single Cr atom adsorbed on monolayer 1T-SnS2 by transition-state theory on PBEsol with r²SCAN+rVV10's prefactor (remark: the same calculation in r2SCAN+rVV10 missed its lab check on barriers; a closer site of lower spin may have been missed; the program warned about an electronic state) -> k_hop per path along the easiest direction (T = 25 °C) 1.8e-09 s⁻¹, k_hop per path along the easiest direction (T = 100 °C) 4.4e-05 s⁻¹, k_hop per path along the easiest direction (T = 250 °C) 4.4 s⁻¹, k_hop per path along the easiest direction (T = 400 °C) 2700 s⁻¹
MgO in Fm-3m, B on O's site by hybrid DFT (HSE06) (remark: the host's gap may be too narrow) -> (4+/3+) transition level above the valence band 2.11 eV, (4+/3+) transition level below the conduction band 4.42 eV
Mn_6/1T-PtSe2 (monolayer), lowest-energy geometry found, no chemical reaction with the support by rev-vdW-DF2 (remark: the same calculation in r2SCAN+rVV10 missed its lab check; rests on an intact structure that is metastable against reacting with the surface; a cluster reacted with the surface in this method; its magnetic state differs between methods; the flat form isn't level) -> E_b/n relative to isolated gas-phase atoms (positive = bound) 2.22 eV
gas-phase ZrF4 + SiH2Cl2 silylation product complex before separation into Zr(SiHCl2)F3 and HF, total electron spin 0 by ωB97X-D3(BJ) -> H-F internuclear distance for the bond formed in going from reactants to products 0.98 Å, H-F MBO (bond formed on reaction) 0.78